{"formula": "am-SiO2 with a surface OH concentration of 4.1 per nm²", "case": "S atom (in a molecule with no bond to the surface; bonded to 3 O and C) of intact adsorbed MeSO3H, areal coverage of 0.69 per square nanometer", "xc": "r2SCAN+rVV10", "remark": "one small patch, and a learned potential made the glass; the surface is metastable, as it has a lower form", "shortest S–O bond length [Å]": 1.43, "largest bonded S–O distance [Å]": 1.56, "d_S-C [Å]": 1.76, "z − z(top heavy atom of the adsorbate-free surface) [Å]": -0.6}
{"formula": "TiN(111), with a full layer of O in the places of the next N, and H on one O in three", "case": "S atom (in CH3O3S, which has no bond to the surface; bonded to 3 O and C; accepting an H bond from O) of reacted MeSO3H (split into CH3O3S (with no bond to the surface) and H (on O)), coverage 1.08 per nm²", "xc": "r2SCAN+rVV10", "remark": "an idealized termination; other products may be lower", "shortest S–O bond length [Å]": 1.46, "largest bonded S–O distance [Å]": 1.50, "d_S-C [Å]": 1.76, "H···A hydrogen-bond length (accepted from O) [Å]": 2.22, "z − z(top heavy atom of the adsorbate-free surface) [Å]": 2.8}
{"formula": "NH2/NH-terminated β-Si3N4(0001) with 6.0 NH2 nm⁻² and 6.0 NH nm⁻²", "case": "S atom (in CH3O3S, which has no bond to the surface; bonded to 3 O and C; accepting an H bond from N) of reacted MeSO3H (split into CH3O3S (with no bond to the surface) and H (on N)), areal coverage of 0.67 per square nanometer", "xc": "r2SCAN+rVV10", "remark": "other products may be lower", "shortest S–O bond length [Å]": 1.46, "largest bonded S–O distance [Å]": 1.48, "d_S-C [Å]": 1.77, "H···A hydrogen-bond length (accepted from N) [Å]": 2.55, "z − z(top heavy atom of the adsorbate-free surface) [Å]": 2.0}
{"formula": "pristine Mo(110)", "case": "S atom (bonded to 3 O and C) of intact adsorbed MeSO3H, areal coverage of 0.89 per square nanometer", "xc": "r2SCAN+rVV10", "remark": "at best metastable, as a reacted form is lower", "shortest S–O bond length [Å]": 1.46, "largest bonded S–O distance [Å]": 1.55, "d_S-C [Å]": 1.75, "z − z(top heavy atom of the adsorbate-free surface) [Å]": 3.0}
{"formula": "hydroxylated alpha-phase Al2O3 (0001) with 15.3 × 10¹⁴ bridging OH groups per cm²", "case": "S atom (in CH3O3S, which has no bond to the surface; bonded to 3 O and C; accepting an H bond from O) of reacted MeSO3H (split into CH3O3S (with no bond to the surface) and H (on O)), areal coverage of 0.73 per square nanometer", "xc": "r2SCAN+rVV10", "remark": "other products may be lower", "shortest S–O bond length [Å]": 1.45, "largest bonded S–O distance [Å]": 1.50, "d_S-C [Å]": 1.77, "H···A hydrogen-bond length (accepted from O) [Å]": 2.34, "z − z(top heavy atom of the adsorbate-free surface) [Å]": 3.0}